{"compound": "a-SiO2 (4.1 OH/nm²)", "system": "Ga atom (in a molecule with no bond to the surface; bonded to 3 C) of intact adsorbed GaMe3, at a coverage of 0.69/nm²", "method": "r2SCAN ΔSCF on r2SCAN+rVV10 geometries", "remark": "its lab check passed, but had no case like this; one small patch, and a learned potential made the glass; the surface is metastable, as it has a lower form; its calibration, in a metal, may not carry over", "Ga 2p3/2 binding energy (referenced to the vacuum level of the adsorbate-free surface, calibrated to one measured line) [eV]": 1122.25}
{"compound": "Ru(C2H5)Cp(CO)2 adsorbed on Ru(0001)", "method": "optB88-vdW//rev-vdW-DF2", "remark": "the same calculation in rev-vdW-DF2 missed its lab check on binding energies", "harmonic ΔG_ads at 200 °C, 10 Pa [eV]": -1.14, "harmonic ΔG_ads at 300 °C, 10 Pa [eV]": -0.83, "harmonic ΔG_ads at 400 °C, 10 Pa [eV]": -0.51}
{"compound": "the aqueous reaction H2SO4 + Ga(OH)2(NHGa(OH)2(H2O))(H2O) → S(O)2(OH)(OGa(OH)2(H2O)) + Ga(OH)2(NH2)(H2O)", "system": "undissociated molecules at 1 mol/L in pure water, no explicit solvent", "method": "DLPNO-CCSD(T)/CBS//B3LYP-D4 plus ωB97M-V/SMD solvation", "remark": "checked against only a few measurements", "Gibbs free energy of reaction at 25 °C [kJ/mol]": -66.4}
{"compound": "a-InGaZnO4 at a low density of 5.24 g/cm³", "system": "Zn atom (bonded to 4 O; 2.70 Å from the defect) (the higher in coupling of 2 such) at interstitial H (charge +1; as a hydroxyl; nearest metals Zn at 2.7 Å, Zn at 2.7 Å, Zn at 2.7 Å, Zn at 3.5 Å and In at 3.8 Å)", "method": "HSE06 on r2SCAN geometries", "remark": "such values missed their lab check; a learned potential made the glass", "C_Q (e²qQ/h) of ⁶⁷Zn [MHz]": 38.6}
{"compound": "CH3 adlayer/HfSi(210) (Si-terminated, b < c < a)", "system": "lateral cell area: 1.07 nm²", "method": "r2SCAN+rVV10//rev-vdW-DF2", "remark": "not checked against measurements; the surface itself rearranges; at best metastable in rev-vdW-DF2; a forced packing, past saturation", "average E_ads at 12.2 adsorbates/nm², negative for exothermic adsorption [eV]": -1.30}
{"compound": "a-In–Ga–Zn–O with cation ratio In:Ga:Zn = 3:1:2", "system": "H atom (neighbours In at 1.78 Å (which has 5 O), Ga at 2.16 Å (4 O); nearest O at 2.35 and 2.54 Å) at interstitial H (charge -1; as H on metal; nearest metals In at 1.8 Å, Ga at 2.2 Å, Zn at 2.3 Å, In at 3.1 Å and In at 3.3 Å)", "method": "HSE06 on r2SCAN geometries", "remark": "such values missed their lab check, which had only other elements; a learned potential made the glass; usually not the lowest form at this charge", "²H quadrupolar coupling constant (C_Q) [MHz]": 0.062, "quadrupolar asymmetry": 0.12}
{"compound": "(2×1) O/Mo(110) surface (1/2 ML O in 3-fold hollows) with an additional 14.3 adsorbed F per nm²", "system": "reaction F(g) → F(surface), A = 1.12 nm² per surface cell", "method": "r2SCAN+rVV10", "remark": "this method missed its lab check; a rebuilt layer, which a real surface needn't reach", "average ΔE of reaction over the coverage range from zero to the present coverage [eV]": -4.44}
{"compound": "amorphous Si2N2O surface terminated with 1.7 NH2, 3.4 OH and 3.4 NH groups per nm²", "system": "reaction O-H* + SiH4 → O-SiH3* + H2, slab cell with a surface area of 1.18 nm²", "method": "rev-vdW-DF2//r2SCAN+rVV10", "remark": "r2SCAN+rVV10 missed its lab check on barriers; its edge-sharing tetrahedra may be unusually reactive; one patch of a glass that a learned potential made; the slab has a lower form", "activation energy E_a referenced to the adsorbed state [eV]": 1.35, "TS energy relative to separated reactants [eV]": 1.10}
{"compound": "RhI3 adsorbed on Rh(111)", "method": "r2SCAN+rVV10//rev-vdW-DF2", "remark": "the same calculation in rev-vdW-DF2 missed its lab check; the slab's lower magnetic state isn't used", "E_ads (negative if bound) [eV]": -7.36, "formation energy relative to Rh(s), HI(g) and H2(g) [eV]": -6.23}
{"compound": "bare W(110)", "system": "reaction TiCl4 → TiCl3* + Cl* (dissociative adsorption), 1.13 nm² cell", "method": "rev-vdW-DF2//r2SCAN+rVV10", "remark": "not checked against measurements", "ΔE_rxn from the separated reactants to the product, at the most favourable site found [eV]": -3.35}
{"compound": "clean GaN(0001)-2×2 with Ga adatoms", "system": "band of the symmetric stretch of H bonded to two Ga (mixed with the antisymmetric stretch of H bonded to two Ga; one mode per cell) at the reacting site after the step H2O(g) → OH* + H* (at an adatom and the nearest rest atom (bare Ga and bare Ga)), A_cell = 1.0 nm²", "method": "r2SCAN+rVV10", "remark": "not checked against measurements; the product may have lower forms", "IR band intensity per simulation cell (electric field along the surface normal) [km/mol]": 0.9}
{"compound": "diffusion of the Rh self-interstitial in bulk RhAl", "method": "RPBE", "remark": "the same calculation in r2SCAN missed its lab check", "activation barrier for migration [eV]": 0.48}
{"compound": "gaseous ZrMeCl3⁺", "system": "doublet, cation of: trichloro(methyl)zirconium", "method": "ωB97X-D3(BJ)", "charge on the Zr atom from Hirshfeld population analysis (HPA) [e]": 0.80, "Hirshfeld fragment charge of the CH3 ligand [e]": 0.36, "net charge on each Cl atom from Hirshfeld population analysis [e]": -0.05, "Hirshfeld N_α − N_β for the Zr atom": 0.21, "Hirshfeld spin population on the methyl ligand": 0.78, "Hirshfeld atomic spin population of each Cl": 0.00}
{"compound": "m-hafnium(IV) oxide", "system": "Sn-for-Hf substitution, charge state 0, defect concentration 1×10²⁰ cm⁻³, orientational average", "method": "PBEsol (partly with r2SCAN force constants) + T-matrix and Boltzmann transport", "remark": "the same calculation in r2SCAN missed its lab check; the host's anharmonic force constants fit less well than usual", "phonon thermal conductivity at room temperature with mean free paths limited to 20 nm by boundary scattering [W/(m·K)]": 5.19, "phonon thermal conductivity at room temperature with mean free paths limited to 100 nm by boundary scattering [W/(m·K)]": 8.11, "phonon thermal conductivity at room temperature with mean free paths limited to 1000 nm by boundary scattering [W/(m·K)]": 11.2}
{"compound": "oxygen vacancy with 2 incorporated hydrogen atoms near the interface of amorphous Al2O3 on amorphous InGa3Zn2O8", "system": "0.7 Å deep in a-Al2O3, measured from interface 1", "method": "HISS", "remark": "one site in one model; a metastable level in HSE06; includes a wider rearrangement of the stack; the same calculation in HSE06 missed its lab check", "+1/0 trap level above the valence band edge of amorphous InGa3Zn2O8 [eV]": 2.03}
{"compound": "beta-trisilicon tetranitride", "space_group": "P63/m, no. 176", "system": "Mn-for-Si substitution, charge 0, spin 3/2, about Cs symmetry, nucleus: N with 2 Si at 1.75 Å and 1 Mn at 1.80 Å, 1.8 Å from the atom with the most spin", "method": "HSE06", "¹⁴N isotropic hyperfine coupling constant [MHz]": -6.00, "¹⁴N anisotropic hyperfine constant b (A∥ = a + 2b) [MHz]": -1.10, "¹⁴N nuclear quadrupole coupling constant [MHz]": -1.77, "η_EFG": 0.54, "atomic spin population (Voronoi partitioning) [electrons]": -0.028, "s-projected spin magnetization within the atom's PAW sphere [electrons]": -0.007}
{"compound": "gas-phase dissociative ionization e⁻ + Mo(C2Me2)(CO)4 → Mo(C2Me2)(CO)3 + CO⁺ + 2 e⁻", "system": "C2Me2: 2-butyne", "method": "PBE0-D3(BJ)//ωB97X-D3(BJ)", "remark": "not checked against measurements", "0 K thermochemical threshold energy [eV]": 15.75}
{"compound": "cleavage of the W–O bond by aqueous OH⁻ in the WO2(OH)-OWO2OH cluster model of WO3", "system": "3 additional explicit water molecules, 1 M etchant, hydrolysis", "method": "r2SCAN-D4/SMD//B3LYP-D4", "remark": "this method missed its lab check; includes the metal's uptake of water; the metal may hold too few waters; forms with a further bridge, which can be much lower, were left out", "free energy of the pre-reaction complex with respect to the isolated reactants at 25 °C [kJ/mol]": -122.8, "ΔG(separated reactants → TS) at 25 °C for W–O rupture [kJ/mol]": -86.0, "G(product complex) − G(separated reactants) at 25 °C [kJ/mol]": -95.6}
{"compound": "I substituting for one Al atom in the top layer of Al/Ir-terminated IrAl(110)", "system": "relaxed I position: off-site", "method": "rev-vdW-DF2", "remark": "this method missed its lab check on pure metals", "substitution energy ΔE_sub (I source: HI gas minus 0.5 H2, Al sink: solid Al) [eV]": 1.02, "ΔE_seg (this site minus the equivalent site at 4.4 Å depth) [eV]": -6.09}
{"compound": "metal-ferroelectric-metal stack of (001)-oriented P4mm BaTiO3 and Pt(001) electrodes at zero bias", "system": "13 cation planes thick, ending in TiO2, fcc Pt strained to fit the film, abrupt single-domain model", "method": "r2SCAN+rVV10", "remark": "not checked against measurements", "minimum in-plane principal strain applied to the electrode to match the film (positive for tension) [%]": 0.8, "principal strain ε_max of the electrode constrained to the film lattice (negative if compressive) [%]": 0.8}
{"compound": "4H-carborundum", "space_group": "P63mc, no. 186", "system": "complex formed by a Cl-for-C substitution and a missing Si atom, 4H phase, S = 3/2 center at the Si h site and C k site, net charge +2 e, local symmetry close to Cs", "method": "HSE06", "remark": "such values missed their lab check; a state with opposed spins is lower; the ground state is unsure; not corrected for spin contamination; values under 150 MHz may be the supercell's", "D_SS [MHz]": 1340, "magnitude of the zero-field splitting parameter E (spin-spin contribution only) [MHz]": 8}
{"compound": "EtNH2 adsorbed on fluorinated α-Al2O3(0001), with 15.3 bridging F per nm²", "system": "molecular adsorbate, areal density 0.73 nm⁻²", "method": "r2SCAN+rVV10", "q_ads (Bader, net) [e]": 0.03, "vacuum level shift upon adsorption [eV]": -0.38}
{"compound": "aqueous [Ni(C6H6NO6)(H2O)2]⁻", "system": "octahedral, triplet, ligand bound by 1 amine N and 3 carboxyl O; ligand, in any protonation state: nitrilotriacetate", "method": "ωB97M-V/SMD//B3LYP-D4 with 12 explicit outer waters", "total IAO charge on the outer water molecules [e]": -0.30}
{"compound": "the reaction NH3* + Cl* → NH2* + HCl* on Si-terminated hexagonal MoSi2(10-11)", "method": "harmonic transition-state theory on rev-vdW-DF2", "remark": "this method missed its lab check on barriers; the barrier may be too low, as DFT didn't follow the whole path", "common logarithm of the rate constant of the forward reaction in s⁻¹ per site, at 200 °C and unit coverages": -0.5, "common logarithm of the rate constant of the forward reaction in s⁻¹ per site, at 300 °C and unit coverages": 1.9, "common logarithm of the rate constant of the forward reaction in s⁻¹ per site, at 400 °C and unit coverages": 3.6, "log10 of the backward rate constant in site⁻¹ s⁻¹ at 300 °C and unit coverages": 6.4}
{"compound": "cyclo[CH(SiI2)CHCHCHCH]* → cyclo[CH(SiI)CHCHCHCH]* + I* on Ni-terminated δ-Ni2Si(100) (axes b < a < c)", "method": "optB88-vdW//rev-vdW-DF2", "remark": "not checked against measurements", "Δ_rE for separately adsorbed species [eV]": -0.27}
{"compound": "the reaction Al(N(CH3)2)3Cl* → Al(N(CH3)2)3* + Cl* on Al/Sc-terminated Al3Sc(111)", "method": "RPBE//rev-vdW-DF2", "energy barrier for the surface reaction from the adsorbed initial state [eV]": 0.40}
{"compound": "clean Si(001)-2x1", "system": "reaction Ga (adatom) + Si (top layer) → Ga (top layer) + Si (adatom) (incorporation of an adatom), lateral cell area of 2.36 nm²", "method": "rev-vdW-DF2//r2SCAN+rVV10", "remark": "not checked against measurements", "E_incorp (negative if energetically favourable) [eV]": 0.25}
{"compound": "monoclinic zirconium(IV) oxide", "space_group": "P21/c, no. 14", "system": "Sb-for-Zr substitution, charge state -1", "method": "r2SCAN", "net Bader charge of one oxygen atom located 2.0 Å from the centre of the defect [e]": -1.31, "⟨q_Bader⟩ over 2 O atoms at 2.1 Å from the defect centre [e]": -1.32, "⟨q_Bader⟩ over 3 O atoms at 2.5 Å from the defect centre [e]": -1.33, "net Bader charge of one oxygen atom located 2.6 Å from the centre of the defect [e]": -1.33, "net Bader charge of one zirconium atom located 3.3 Å from the centre of the defect [e]": 2.65, "net Bader charge of one zirconium atom located 3.4 Å from the centre of the defect [e]": 2.65}
{"compound": "gas-phase reaction Hf(N(CH3)2)3Cp + HOSiH2OSiH2OH → Hf(OSiH2OSiH2OH)(N(CH3)2)3 + CpH", "system": "path: proton relay through the neighboring OH; second reactant: a molecular model of a pair of neighbouring silanols; surface modeled: silica", "method": "r2SCAN-D4//ωB97X-D3(BJ)", "remark": "not checked against measurements; the direct proton transfer may be lower", "activation enthalpy ΔH‡ at 298 K for the singlet pathway from isolated reactants [kJ/mol]": 52.1}
{"compound": "Si(100)-(2×1) passivated with one F per dimer atom (two per dimer)", "system": "etch step (*Ge)2SiF2 → the surface without it + SiF2(g) (SiF2 leaving; once the site has reacted with 1 F2; Ge in place of three of the site's Si neighbours), A = 1.18 nm² per surface cell", "method": "HSE06-D3(BJ)//r2SCAN+rVV10 with a ωB97M-V cluster correction", "remark": "r2SCAN+rVV10 missed its lab check on desorption", "ΔE_rxn (to separated products) [eV]": 2.84, "reaction energy of the product desorption step [eV]": 0.43}
{"compound": "CaCu5-type LaCu5", "space_group": "P6/mmm, no. 191", "method": "LAK", "remark": "not checked against measurements", "Sharvin conductance per unit area through the (0001) plane [×10¹⁵ S/m²]": 0.903, "Sharvin conductance per unit area through the (10-10) plane [×10¹⁵ S/m²]": 0.580, "Sharvin conductance per unit area through the (11-20) plane [×10¹⁵ S/m²]": 0.591, "Sharvin conductance per unit area through the (10-11) plane [×10¹⁵ S/m²]": 0.830, "orientation-averaged ballistic conductance per unit area [×10¹⁵ S/m²]": 0.733}
{"compound": "a-In–Ga–Zn–O with cation ratio In:Ga:Zn = 2:2:1", "system": "O atom (bonded to 1 In, 1 Ga and 1 Zn at 1.82 to 2.24 Å), defect-free, melt-quenched sample 1", "method": "r2SCAN with semicore states", "remark": "such values missed their lab check; a learned potential made the glass", "¹⁷O C_Q [MHz]": 6.46}